DFT results

When the reaction O-H* + SiH2(NEt2)2 → O-SiH2(NEt2)* + HNEt2 (first ligand exchange) on Si(100) (2×1) dimer surface, one OH and one H per dimer, OH on the same-side atom of successive dimers (1.18 nm² supercell) is calculated with HSE06-D3(BJ)//r2SCAN+rVV10 (remark: r2SCAN+rVV10 missed its lab check on barriers; crowded by its periodic images), the activation barrier (from the adsorbed state) is 0.33 eV, the transition-state energy (relative to the separated reactants) is -0.57 eV and the reverse barrier (from the adsorbed products) is 0.88 eV.
When the reaction OH* + AcOH → OAc* + H2O (AcOH = acetic acid) on amorphous SiO2 with 4.1 OH per nm² (1.45 nm² cell) is calculated with ωB97M-V//r2SCAN+rVV10 (remark: r2SCAN+rVV10 missed its lab check on barriers; one patch of a glass that a learned potential made; the slab has a lower form), the activation barrier (from the adsorbed state) is 1.15 eV and the transition-state energy (relative to the separated reactants) is 0.09 eV.
We ran r2SCAN+rVV10 on the reaction N-SiH2I* + H → N-SiH2* + HI (ligand's removal by a hydrogen atom; following N-H* + SiH2I2 → N-SiH2I* + HI; the grafted Si is bonded to one NH of the surface) on β-Si3N4(0001) with 6.0 NH2 and 6.0 NH per nm² (1.50 nm² cell) (remark: not checked against measurements; the saddle may be that of another motion) and found that its activation barrier (from the adsorbed state) is 0.19 eV, its transition-state energy (relative to the separated reactants) is 0.03 eV, its reverse barrier (from the adsorbed products) is 0.03 eV and its overall barrier (largest rise from any state to a later one, desorption included) is 0.44 eV.
We ran RPBE//r2SCAN+rVV10 on the reaction GeH4(g) + Cl* → GeH3* + HCl(g) (exchange with a surface group; the two bonds swap partners) at a surface Ge atom next to Si on Cl-covered Si(001)-2×1 (2.36 nm² cell) (remark: not checked against measurements) and found that its activation barrier (from the adsorbed state) is 2.16 eV, its transition-state energy (relative to the separated reactants) is 2.25 eV and its reverse barrier (from the adsorbed products) is 1.11 eV.
When the etch step (*Ge)3GeF + H2O(g) → (*Ge)2GeF(OH) + *GeH (H2O breaking the Ge-Ge back bond) on Ge(111) surface with each topmost Ge atom bonded to one H atom (cell area 1.25 nm²) is calculated with rev-vdW-DF2//r2SCAN+rVV10 (remark: r2SCAN+rVV10 missed its lab check on barriers), the activation barrier (from the adsorbed state) is 1.91 eV, the transition-state energy (relative to the separated reactants) is 1.62 eV and the reverse barrier is 1.03 eV.